{"compound": "monoclinic Nd4Mg7Ge6", "space_group": "C2/m", "method": "r2SCAN meta-GGA", "volumetric mass density [g cm⁻³]": 5.06, "E_hull (compound itself excluded from the hull) [meV atom⁻¹]": -4, "DOS at the Fermi level [per eV per atom]": 0.41}
{"compound": "cubic V7Pt", "space_group": "Im-3m", "method": "r2SCAN meta-GGA", "volumetric mass density [g cm⁻³]": 8.59, "E_hull (compound itself excluded from the hull) [meV atom⁻¹]": 38, "cohesive energy per atom [eV/atom]": 5.04, "DOS at the Fermi level [per eV per atom]": 0.78}
{"compound": "triclinic Ag16CuCd8Si7O32", "space_group": "P1", "method": "r2SCAN meta-GGA", "volumetric mass density [g cm⁻³]": 6.53, "E_hull (compound itself excluded from the hull) [meV atom⁻¹]": 80, "cohesive energy per atom [eV/atom]": 4.18}
{"compound": "monoclinic PrPdAu", "space_group": "C2/m", "method": "r2SCAN meta-GGA", "volumetric mass density [g cm⁻³]": 11.03, "E_hull (compound itself excluded from the hull) [meV atom⁻¹]": 19, "DOS at the Fermi level [per eV per atom]": 0.53}
{"compound": "hexagonal Y6CuAg2", "space_group": "P-62m", "method": "r2SCAN+rVV10", "volumetric mass density [g cm⁻³]": 5.67, "cohesive energy per atom [eV/atom]": 4.18, "DOS at the Fermi level [per eV per atom]": 0.98}
{"compound": "Co2RuSn", "space_group": "Fm-3m", "method": "r2SCAN meta-GGA", "volumetric mass density [g cm⁻³]": 10.04, "E_hull (compound itself excluded from the hull) [meV atom⁻¹]": 196, "cohesive energy per atom [eV/atom]": 4.62, "DOS at the Fermi level [per eV per atom]": 0.56}
{"compound": "monoclinic Y4CI5", "space_group": "C2/m", "method": "r2SCAN+rVV10", "volumetric mass density [g cm⁻³]": 5.48, "E_hull (compound itself excluded from the hull) [meV atom⁻¹]": -13, "cohesive energy per atom [eV/atom]": 4.56, "DOS at the Fermi level [per eV per atom]": 0.44}
{"compound": "hexagonal Mg(SH)Cl", "space_group": "P63mc", "method": "r2SCAN+rVV10", "volumetric mass density [g cm⁻³]": 2.09, "E_hull (compound itself excluded from the hull) [meV atom⁻¹]": 45, "cohesive energy per atom [eV/atom]": 3.42}
{"compound": "Ruddlesden–Popper NaSmTiO4", "space_group": "P4/nmm", "method": "r2SCAN meta-GGA", "volumetric mass density [g cm⁻³]": 5.35, "E_hull (compound itself excluded from the hull) [meV atom⁻¹]": 10}
{"compound": "Ti3Tc2Tl", "space_group": "P4/mmm", "method": "r2SCAN meta-GGA", "volumetric mass density [g cm⁻³]": 9.18, "E_hull (compound itself excluded from the hull) [meV atom⁻¹]": -21, "cohesive energy per atom [eV/atom]": 5.18, "DOS at the Fermi level [per eV per atom]": 0.56}
{"compound": "TiCu3Zn", "space_group": "Cmcm", "method": "r2SCAN meta-GGA", "volumetric mass density [g cm⁻³]": 7.91, "E_hull (compound itself excluded from the hull) [meV atom⁻¹]": 22, "cohesive energy per atom [eV/atom]": 3.70, "DOS at the Fermi level [per eV per atom]": 0.28}
{"compound": "triclinic CeHf7O16", "space_group": "P1", "method": "HSE06 hybrid DFT", "volumetric mass density [g cm⁻³]": 9.94, "E_hull (compound itself excluded from the hull) [meV atom⁻¹]": 44}